First-principles data

Task: estimate the ωB97M-V//ωB97X-D3(BJ) result for gaseous WH4 (name: tungsten tetrahydride) (remark: not checked against measurements).
Answer: vertical ionization energy 8.93 eV, IE_ad 8.90 eV, vertical first electron affinity 0.54 eV, EA_ad 0.96 eV and negative-ion vertical detachment energy 1.40 eV

Task: estimate the r2SCAN+rVV10 result for initially bare α-quartz SiO2(0001), closed by siloxane bridges, after adsorbing 7.0 HCl per nm² (1.44 nm² cell) (remark: a rebuilt layer, which a real surface needn't reach).
Answer: E_VBM − E_vac for the upper half of the slab -8.15 eV and conduction band edge of the slab's upper half on the absolute (vacuum) scale -1.70 eV

Task: estimate the scalar-relativistic r2SCAN result for the Cl–Tc pair (neutral atoms, isolated) (lowest electronic state found, relative to the separated-atom limit) (remark: not checked against measurements; r2SCAN's free Tc atom has a configuration that isn't the lowest in CCSD(T)).
Answer: E_int at R = 1.5 Å 9.120 eV, E_int at R = 1.6 Å 4.183 eV, E_int at R = 1.8 Å -1.185 eV and E_int at R = 2 Å -3.226 eV

Task: estimate the r2SCAN + T-matrix and Boltzmann transport result for the O_{i} defect in alpha-GaN (q = -2, w/o free-carrier scattering, directional avg.) (remark: this method missed its lab check on dopants that give free carriers; the defect's scattering is probably a little low).
Answer: defect concentration giving Δκ_L/κ_L,0 = −10% at room temperature 4.7e+18 cm⁻³ and defect concentration giving Δκ_L/κ_L,0 = −50% at room temperature 5.9e+19 cm⁻³